Calculated properties

r²SCAN predicts that CaCuSTe₂Y (Cmcm) has a field gradient Vzz (Ca) of -0.66 ×10²¹ V/m², a field gradient's asymmetry (Ca) of 0.90, a quadrupole coupling size (Ca) of 0.651 MHz, a highest NQR line (Ca) of 0.127 MHz, a field gradient Vzz (Y) of 0.90 ×10²¹ V/m² and a field gradient's asymmetry (Y) of 0.73.
r2SCAN+rVV10 predicts that HgHfSe2 (R-3m) has a field gradient Vzz (Hf) of -6.19 ×10²¹ V/m², a field gradient's asymmetry (Hf) of 0.01, a quadrupole coupling size (Hf) of 504 MHz, a highest NQR line (Hf) of 108 MHz, a field gradient Vzz (Se) of 1.59 ×10²¹ V/m² and a field gradient's asymmetry (Se) of 0.00.
r2SCAN+rVV10 gives BrOY (P4/nmm) a field gradient Vzz (Y) of 7.64 ×10²¹ V/m², a field gradient's asymmetry (Y) of 0.00, a field gradient Vzz (O) of 1.00 ×10²¹ V/m², a field gradient's asymmetry (O) of 0.00, a quadrupole coupling size (O) of 0.621 MHz and a highest NQR line (O) of 0.186 MHz.
r2SCAN+U gives CaMn₂O₄ (Cmcm) a field gradient Vzz (Ca) of 1.68 ×10²¹ V/m², a field gradient's asymmetry (Ca) of 0.15, a quadrupole coupling size (Ca) of 1.66 MHz, a highest NQR line (Ca) of 0.355 MHz, a field gradient Vzz (Mn) of 0.96 ×10²¹ V/m² and a field gradient's asymmetry (Mn) of 0.22.
r2SCAN+rVV10 gives NiSe (R-3m) a field gradient Vzz (Ni) of 4.63 ×10²¹ V/m², a field gradient's asymmetry (Ni) of 0.00, a quadrupole coupling size (Ni) of 18.1 MHz, a highest NQR line (Ni) of 9.06 MHz, a field gradient Vzz (Se) of -3.07 ×10²¹ V/m² and a field gradient's asymmetry (Se) of 0.00.
r²SCAN gives Bi₂F₈Sn (C2/m) a field gradient Vzz (Bi) of 12.3 ×10²¹ V/m², a field gradient's asymmetry (Bi) of 0.52, a quadrupole coupling size (Bi) of 125 MHz, a highest NQR line (Bi) of 20.4 MHz, a field gradient Vzz (Sn) of 7.82 ×10²¹ V/m² and a field gradient's asymmetry (Sn) of 0.34.
r²SCAN predicts that AlIrO₆Tl (P3̄1c) has a field gradient Vzz (O) of 7.91 ×10²¹ V/m², a field gradient's asymmetry (O) of 0.52, a quadrupole coupling size (O) of 4.90 MHz and a highest NQR line (O) of 1.40 MHz.
r2SCAN+rVV10 gives C9H11AlO2S (P-1) a field gradient Vzz (Al) of -7.37 ×10²¹ V/m², a field gradient's asymmetry (Al) of 0.51, a quadrupole coupling size (Al) of 26.1 MHz, a highest NQR line (Al) of 7.50 MHz, a field gradient Vzz (S) of -20.6 ×10²¹ V/m² and a field gradient's asymmetry (S) of 0.93.
r2SCAN+rVV10 predicts that EuCuBi (P63/mmc) has a field gradient Vzz (Eu) of -0.30 ×10²¹ V/m², a field gradient's asymmetry (Eu) of 0.00, a quadrupole coupling size (Eu) of 6.58 MHz, a highest NQR line (Eu) of 1.97 MHz, a field gradient Vzz (Cu) of 5.50 ×10²¹ V/m² and a field gradient's asymmetry (Cu) of 0.00.
r2SCAN+rVV10 predicts that C16H15NO4S (P-1) has a field gradient Vzz (N) of -7.04 ×10²¹ V/m², a field gradient's asymmetry (N) of 0.43, a quadrupole coupling size (N) of 3.48 MHz, a highest NQR line (N) of 2.99 MHz, a field gradient Vzz (S) of -18.8 ×10²¹ V/m² and a field gradient's asymmetry (S) of 0.29.
r²SCAN predicts that InNbO4 (C2/m) has a field gradient Vzz (In) of -6.11 ×10²¹ V/m², a field gradient's asymmetry (In) of 0.58, a quadrupole coupling size (In) of 114 MHz, a highest NQR line (In) of 18.5 MHz, a field gradient Vzz (Nb) of 2.21 ×10²¹ V/m² and a field gradient's asymmetry (Nb) of 0.62.
r2SCAN+rVV10 gives BrClCsCu (Cmcm) a field gradient Vzz (Cs) of 4.75 ×10²¹ V/m², a field gradient's asymmetry (Cs) of 0.01, a quadrupole coupling size (Cs) of 0.394 MHz, a highest NQR line (Cs) of 0.084 MHz, a field gradient Vzz (Cu) of -0.99 ×10²¹ V/m² and a field gradient's asymmetry (Cu) of 0.02.